Simulation summary

compound & symmetry & case & functional & remark & result \\
\hline
bare (100)-oriented MgO surface & - & ordered monolayer of the alcohol C18H38O (R-OH → RO* + H*, R = octadecyl, H* on a surface anion), molecular coverage 3.25 nm⁻², 2 per periodic cell & BEEF-vdW on rev-vdW-DF2 geometries & this kind of calculation missed its lab check; such changes were mostly too negative; protons moved, so the layer isn't quite the equation's product & coating-induced vacuum level shift without band bending 0.06 eV \\
rhodium silicide RhSi & P213, no. 198 & isolated [110] wire in vacuum, 0.44 nm in diameter,, 8 atoms/cell, cell formula Rh4Si4 & DFT-r2SCAN & partly reconstructed from the ideal cut; magnetic here, unlike the bulk, perhaps spuriously; another spin state competes; another spin state is nearly tied, and may conduct very differently & maximum magnetic moment per atomic site 0.05 μB; minimum local magnetic moment (negative if antiparallel to the largest) 0.01 μB; summed site magnetic moments Σm_i per 8-atom cell 0.21 μB \\
aqueous Si–C bond cleavage by H2O, assisted by NH3, in the low-k organosilicate model cluster Si(OSiH3)2(OH)-CH3 & - & explicit solvation by 3 further H2O, 1 mol dm⁻³ etchant, by an associative mechanism & ωB97M-V/C-PCM//B3LYP-D4 & this method missed its lab check & free energy of activation ΔG_act (25 °C, max. rise from reactants or any prior minimum) 167.7 kJ/mol; log10 of the Eyring rate constant per bond (s⁻¹) at 25 °C and 1 M etchant -16.6 \\
monoclinic P21/c HfO2 doped with 6.25% Ce on the cation sites & - & epitaxially strained to the (001) plane of the polar phase at +3% biaxial strain, in its own lowest-energy orientation, single Hf30Ce2O64 SQS & DFT (LDA) & not checked against measurements & energy relative to the polar orthorhombic Pca2_1 film -102.9 meV per formula unit \\
amorphous In-Zn oxide (In:Zn = 2:1) & - & O atom (bonded to 2 In and 1 Zn; 2.61 Å from the defect) at interstitial H (charge -1; as H on metal; nearest metals Zn at 1.7 Å, In at 2.0 Å, Zn at 2.5 Å, In at 3.1 Å and In at 3.3 Å) & DFT-r2SCAN & not checked against measurements; a learned potential made the glass; usually not the lowest form at this charge; includes a lasting rearrangement of the glass; without the cell's charged background, about 0.2 eV higher per unit of positive charge; with the core hole its sign may differ & O 1s binding energy shift in the initial-state approximation, relative to the O mean in the pristine film -0.28 eV; initial-state O 1s core-level binding energy shift relative to the same atom in the defect-free structure -0.17 eV \\
crystalline germanium (Fd-3m) doped to 1.4×10²¹ cm⁻³ with substitutional vanadium (3.12 atomic percent) & - & periodic dopants in the neutral charge state, undoped r2SCAN lattice vectors, spin-orbit effects omitted, bottom of the conduction band taken at L & LAK on r²SCAN geometries & the same calculation in HSE06 missed its lab check & calculated host band gap change from the same number of free holes alone (jellium countercharge, no dopant atoms) 0.007 eV; optical bandgap increase of the undoped host with as many holes in a homogeneous neutralizing background 0.860 eV; Drude effective mass of the pure host with as many valence-band holes on a homogeneous negative background 0.329 m₀; unscreened plasma energy of the undoped host at the same hole concentration with a jellium background 2.39 eV \\
Si-C bond breaking by F⁻ in the water-solvated Si(CH3)(OH)2-CH3 cluster model of a low-dielectric-constant organosilicate & - & explicit solvation by 3 further H2O, 1 mol dm⁻³ etchant, by an associative mechanism & LC-ωPBE-D3(BJ)/SMD//B3LYP-D4 & this method missed its lab check & ΔGRC relative to isolated reactants (T = 25 °C) 28.0 kJ/mol; Gibbs free energy of the first transition state (Si-F bond formation) relative to the separated reactants at 25 °C 88.0 kJ/mol; ΔG(separated reactants → intermediate adduct) at 25 °C 71.0 kJ/mol; relative free energy of TS2 at 25 °C (Si-C cleavage and H transfer, separated reactants taken as zero) 183.6 kJ/mol; ΔG of the product complex vs. separated reactants (25 °C) -50.3 kJ/mol \\
the reaction CO* → C* + O* on Ru/Si-terminated CsCl-type RuSi(110) precovered with 14.4 Si per nm² & - & 0.97 nm² cell & RPBE//rev-vdW-DF2 & an adsorbed state may be short-lived; the surface itself rearranges & activation energy from the adsorbed reactant 1.14 eV \\
(0001) face of ruthenium with 25% of its hcp hollows filled by oxygen in a 2×2 superstructure & - & C atom (bonded to H and 2 C; one of 9 alike) of intact adsorbed Mo(C6H6)2, coverage = 0.99/nm2 & PBEsol ΔSCF on r²SCAN+rVV10 geometries & not checked against measurements; partly dissociated, with a bond stretched by over 18%; at best metastable, as a reacted form is lower; a bond of the surface opens & core-level C 1s binding-energy shift (relative to C bonded to H, 2 C and Mo in gaseous Mo(C6H6)2, after adding the adsorbate-free surface's work function) -0.58 eV \\
amorphous In-Ga-Zn-O (In:Ga:Zn = 1:3:6) & - & O atom (bonded to 1 Ga and 3 Zn; 3.06 Å from the defect) at interstitial H (charge -1; as a hydroxyl; nearest metals Zn at 2.3 Å, Zn at 2.3 Å, Zn at 2.6 Å, Zn at 2.7 Å and In at 2.8 Å) & DFT-r2SCAN & not checked against measurements; a learned potential made the glass; metals trap two of the electrons, and in HSE06 such forms are almost never as stable as charge +1; without the cell's charged background, about 0.2 eV higher per unit of positive charge; with the core hole its sign may differ & O 1s binding energy shift in the initial-state approximation, relative to the O mean in the pristine film 0.48 eV; initial-state O 1s core-level binding energy shift relative to the same atom in the defect-free structure 0.02 eV \\
alpha-Al2O3 & R-3c, no. 167 & point defect Mn_Al, charge +1, spin 3/2, about C3 symmetry, nucleus: Al with 6 O at 1.84 to 1.99 Å, 2.82 Å from the atom with the most spin, mean of 3 alike & DFT-HSE06 & - & ²⁷Al CQ -2.08 MHz; asymmetry parameter η 0.80; net unpaired spin inside the atomic Voronoi polyhedron 0.002 electrons; s-orbital spin population in the atom's PAW sphere 0.001 electrons; net p-electron spin within the atom's projector augmented-wave sphere 0.001 electrons \\
beta-Ga2O3 & C2/m & C on O's site next to Sn on Ga's site, charge -1, on the O site with 4 Ga at 1.87 to 2.07 Å and the Ga site with 6 O at 1.94 to 2.07 Å, atom: Ga with 1 C at 1.93 Å and 5 O at 1.93 to 2.43 Å, 1.9 Å from the defect & r²SCAN ΔSCF & such values missed their lab check, which had only other elements & gallium 2p core-electron binding energy minus its value at the same site in the defect-free lattice -1.05 eV; Ga 2p core-level binding energy shift relative to the average over Ga sites in the perfect crystal -1.09 eV; initial-state component of the gallium 2p XPS chemical shift, referenced to the same crystallographic site in the defect-free host -0.74 eV; ΔEB(Ga 2p) due to final-state effects (vs. the same site in the pristine host) -0.31 eV \\
initially bare rutile TiO2(110), after replacing 3.5 O per nm² by S & - & periodic surface cell, 1.15 nm² in area & r²SCAN+rVV10 & sensitive to the slab's thickness & mean net atomic charge (Bader) of added S with 3 Ti neighbors -0.93 e; mean S-Ti bond length for added sulfur bonded to 3 Ti 2.445 Å \\
protonolysis channel of the gas-phase MoBr4 + CH3CH(CH3)OH reaction leading to Mo(CH3CH(CH3)O)Br3 + HBr & - & - & transition-state theory with Eckart tunneling on PW6B95-D3(BJ)//ωB97X-D3(BJ) & the same calculation in ωB97M-V missed its lab check on rates & base-10 logarithm of the limiting high-pressure rate constant k∞ in cm³ molecule⁻¹ s⁻¹ at 100 °C -15.9; base-10 logarithm of the limiting high-pressure rate constant k∞ in cm³ molecule⁻¹ s⁻¹ at 200 °C -15.7; base-10 logarithm of the limiting high-pressure rate constant k∞ in cm³ molecule⁻¹ s⁻¹ at 300 °C -15.5; base-10 logarithm of the limiting high-pressure rate constant k∞ in cm³ molecule⁻¹ s⁻¹ at 400 °C -15.3 \\
cubic BAs & F-43m & Zn migration by the interstitial mechanism, path: the lowest for long-range travel, charge +2 & DFT-HSE06 & not checked against measurements & activation barrier for hopping 1.54 eV; pressure derivative of the migration barrier, dE_m/dP 2.8 Å³; slope of migration energy vs. tensile biaxial strain in the (001) plane -38 meV/%; (∂Em/∂ε)_min over orientations, uniaxial stress along [110], tension positive -49 meV/%; largest (most positive) strain coefficient of the migration energy among orientations, under uniaxial tension along [110] 11 meV/% \\
interstitial carbon close to the interface of Al2O3 with the (0001) face of 4H-SiC & - & 0.5 Å inside the a-Al2O3 layer from interface 2, the (000-1) C face of 4H-SiC, (1 C, 3 Si) bonding in the +2 charge state, (2 Al, 1 C, 1 Si) in the -4 charge state & DFT-HSE06 & one site in one model; includes a wider rearrangement of the stack; involves a charge that breaks a bond of the interface's own; not converged with the cell's size; this method missed its lab check & (0/-2) charge transition level above the VBM of 4H-SiC 1.49 eV; 0/-2 defect level measured down from the conduction-band bottom of 4H-SiC 1.65 eV; Et − Ev (0/-2), a-Al2O3 3.89 eV; trap depth below the conduction band of amorphous Al2O3, 0/-2 transition 1.54 eV \\
polar orthorhombic (Pca21) Hf0.75Zr0.25O2 with Ca on 3.12% of the cation sites and compensating vacancies on 1.56% of the O sites & - & stress-free, one quasi-random Hf23Zr8CaO63 cell & DFT-HSE06 & - & mean static k value at fixed strain 21.7; ε11^S (static, a = long axis) 19.1; clamped static relative permittivity along b 22.9; κ along the polar axis c (static, fixed strain) 23.1 \\
(0001) surface of β-Si3N4 covered with NH2 (6.0 nm⁻²) and NH (6.0 nm⁻²) & - & reaction N-SiH(NMe2)2* + NH3 + NH3 → N-SiH(NH2)(NMe2)* + HNMe2 + NH3 (co-reactant's ligand exchange; following N-H* + SiH(NMe2)3 → N-SiH(NMe2)2* + HNMe2; the grafted Si is bonded to one NH of the surface), simulation box cross-sectional area: 1.50 nm2 & r²SCAN+rVV10 & - & post-reaction bond distance R(Si-N) of the newly formed bond 1.72 Å \\
α-cristobalite SiO2(101) slab terminated by 2.4 Me3SiO and 2.4 OH groups per nm² of surface & - & C atom (in a molecule with no bond to the surface; bonded to 3 H and N; one of 6 alike) of intact adsorbed SiH(NMe2)3, coverage = 0.61/nm2 & r²SCAN+rVV10 & one of several forms of this termination & shortest C-H bond distance 1.09 Å; largest bond length d(C–H) 1.10 Å; d(C–N) 1.47 Å; height z (z = 0 at the top heavy atom of the adsorbate-free surface) -1.3 Å \\
lone Sn ad-atom directly on TiC(100), with no layer in between & - & - & RPBE & the same calculation in r2SCAN+rVV10 missed its lab check on barriers & Ea for hopping along the fast-diffusion direction 0.080 eV \\
ScAl7N8 & Cm & Zr on Al's site, an ordered alloy, on the 2a site with 4 N neighbours at a mean 1.91 Å, with the pure elements as reservoirs & DFT-HSE06 & a hybrid suits this metal reservoir poorly; not checked against measurements & defect formation enthalpy with the Fermi energy at midgap 0.15 eV \\
gas-phase dissociative ionization e⁻ + SeMePh → SeMe⁺ + Ph + 2 e⁻ & - & - & ωB97M-V//ωB97X-D3(BJ) & not checked against measurements & Eth (thermochemical, 0 K) 11.96 eV \\
amorphous In-Ga oxide (In:Ga = 1:1) & - & Ga atom (bonded to 4 O; 3.83 Å from the defect) at an O vacancy holding one H (charge +1; as H on metal; the missing O was bonded to 1 In and 2 Ga; nearest metals Ga at 1.9 Å, In at 2.3 Å, Ga at 2.8 Å, In at 3.5 Å and In at 3.6 Å) & LAK on r²SCAN geometries & such values missed their lab check; a learned potential made the glass & nuclear quadrupole coupling constant C_Q of ⁷¹Ga 22.4 MHz \\
individual Ga atom on the (111) surface of Pd & - & - & transition-state theory on RPBE with PBEsol's prefactor & the same calculation in r2SCAN+rVV10 missed its lab check on barriers; the slab's magnetism may be an artefact & adatom hop rate per path along the easy diffusion direction at 25 °C 8.7e+09 s⁻¹; adatom hop rate per path along the easy diffusion direction at 100 °C 2.7e+10 s⁻¹; adatom hop rate per path along the easy diffusion direction at 250 °C 9.8e+10 s⁻¹ \\